Calculated properties

Al2O3 layer on the (0001) surface of Al0.25Ga0.75N, N dangling bond (backed by two Ga and one Al) with S in place of the N (charge 0; 0.6 Å into the Al0.25Ga0.75N from the interface at the N face (000-1) of Al0.25Ga0.75N; nearest its centre are S at 0.0 Å, Al at 2.2 Å and Ga at 2.3 Å) in a stack by PBEsol on HSE06 geometries (remark: atoms' shifts narrowly missed their lab check; one small model of the interface; the glass has partly ordered) -> initial-state contribution to the defect-induced N 1s binding-energy shift of an atom 3.3 Å from the defect's center 0.00 eV, initial-state N 1s core-level shift (CLS) in binding energy due to the defect for a single atom at 3.4 Å from its centre (lower in value of 2 inequivalent sites there) 0.03 eV, initial-state contribution to the defect-induced N 1s binding-energy shift ΔEB of an individual atom 3.4 Å from the defect center (algebraically higher of 2 distinct shifts at that distance) 0.12 eV, defect-induced initial-state N 1s binding-energy shift averaged over 2 atoms 3.5 Å from the defect center 0.13 eV, initial-state contribution to the defect-induced Al 2p binding-energy shift of an atom 3.5 Å from the defect's center 0.02 eV
isolated Ta adatom on Au(111) under 1.5% biaxial tensile strain by r2SCAN+rVV10 -> energy of the hcp hollow relative to the fcc hollow -0.042 eV
h-boron nitride, complex of a N antisite on the B site and a B antisite on the N site (NB–BN), at the measured lattice, charge 0, C1 but nearly Cs symmetry, local vibrational mode: the only one, shared by the defect's B and N by r2SCAN -> Δω_harm (¹⁴N → ¹⁵N at the defect N) -23.0 cm⁻¹, change in harmonic wavenumber when the defect's boron-11 atom is replaced by boron-10 42.8 cm⁻¹
In_Si + H near the SiO2/Si(001) interface (model 3), Si side of interface 1, d = 3.4 Å by HSE06 (remark: one site in one model) -> total spin magnetic moment (q = 0) 0.00 μB